Computed values

Q: What does DD-PBE0 on HSE06 geometries give for Pt_Ga in indium gallium zinc oxide (InGaZnO4) in P2/m (Ga and Zn ordered in rows, charge +2, spin 1/2, about C1 symmetry, nucleus: In with 6 O at 2.13 to 2.25 Å, 3.68 Å from the atom with the most spin) (remark: the sign means little, as η is near 1)?
A: The ¹¹⁵In nuclear quadrupole coupling constant is 158 MHz.